{"formula": "C14 Cr₂Ti", "sg": "P6₃/mmc, no. 194", "case": "pressure: 9 GPa", "xc": "vdW-DF3-opt1", "density of states within about 0.4 eV of the Fermi level [states/eV per atom]": 0.756}
{"formula": "IrLa₂O₅", "sg": "I4/m, no. 87", "case": "+1.6% (100) biaxial strain", "xc": "DFT-PBEsol", "volume [Å³ per atom]": 15}
{"formula": "ZnCdTe2", "sg": "P-4m2", "xc": "DFT-r2SCAN", "hole mass (harmonic mean over directions) [m_e]": 0.225}
{"formula": "Br₄Rb₂S", "sg": "I4/mmm, no. 139", "xc": "HSEsol", "calculated band gap [eV]": 3.1}
{"formula": "W3Pb", "sg": "Pm-3n", "case": "on the lattice of W3Ge", "xc": "PET-OMAD-S (machine-learned potential)", "shear modulus (Hill average) [GPa]": 140.2, "Young's modulus (Hill average) [GPa]": 376.0, "elastic constant C11 [GPa]": 713.6, "elastic constant C12 [GPa]": 234.9, "elastic constant C44 [GPa]": 96.46, "Poisson's ratio (Hill average)": 0.341}
{"formula": "Ag₂LiSbTe₄", "sg": "I4̄2m, no. 121", "xc": "HSE03", "calculated smallest direct gap [eV]": 0.509}
{"formula": "F₆OsSr", "sg": "R3̄m, no. 166", "xc": "DFT-HSE06", "remark": "without LO-TO splitting", "highest zone-center phonon frequency [cm⁻¹]": 652}
{"formula": "TaCr2InB4", "sg": "Pmmm", "xc": "vdW-DF2", "density of states within about 0.2 eV of the Fermi level [states/eV per atom]": 0.493}
{"formula": "Co₄NiRh₃", "sg": "P4mm, no. 99", "case": "uniaxial strain ε = -2.25% along [110]", "xc": "GAM", "net magnetic moment [μB per atom]": 1.3}
{"formula": "Ac₂FeNaSe₆", "sg": "Fm3̄m, no. 225", "xc": "MS1", "volume [Å³ per atom]": 25}
{"formula": "STi", "sg": "P6̄m2, no. 187", "case": "+0.8% (112̄0) biaxial strain", "xc": "DFT-r2SCAN", "strain normal to the (11-20) plane [%]": -0.546}
{"formula": "SnGe2C3Si2", "sg": "P1", "case": "+1.2% biaxial strain in the (001) plane", "xc": "DFT-HSE06", "volume [Å³ per atom]": 14}
{"formula": "Al₄O₈Si", "sg": "C2/m, no. 12", "case": "-3.6% equibiaxial strain in (001), other strain components zero", "xc": "HSE06+BSE", "binding energy of the lowest direct exciton [eV]": 0.706, "refractive index at 589 nm with excitons": 1.727, "measured": "unstrained Al4O8Si (2:1 mullite, Pbam): refractive index = 1.66 (approximate average index)"}
{"formula": "Co₂GeNb₂Si", "sg": "P4̄m2, no. 115", "case": "uniaxial strain ε = -1.2% along [001]", "xc": "MACE-MPA-0 (machine-learned potential)", "volume [Å³ per atom]": 15}
{"formula": "AlAsGaSb", "sg": "Pmm2, no. 25", "xc": "PBEsol+D3(BJ)", "volume [Å³ per atom]": 25}
{"formula": "Zr3Co2Cu", "sg": "P4/mmm", "xc": "RPA@r2SCAN", "formation energy [eV per atom]": -0.2}